Calculated properties

wurtzite GaN (10-10) in P6_3mc, slab thickness = 13.8 Å | Tersoff (force field) | surface energy γ: 1.83 J/m²
HfTi2N3 in Immm, (001) surface, 18.5 Å film | PET-MAD-S 1.6 (machine-learned potential) | surface energy γ: 3.02 J/m²
full-Heusler Fe2MnSi (110), slab thickness = 7.7 Å | PET-OMat-S (machine-learned potential) | surface energy γ: 2.25 J/m²
ordered Sn0.5Ge0.5O2 (010) in Cmmm, slab thickness = 6.6 Å | DFT-r2SCAN (remark: doubtful: it includes the strain energy of another functional's geometry) | surface energy γ: 1.18 J/m²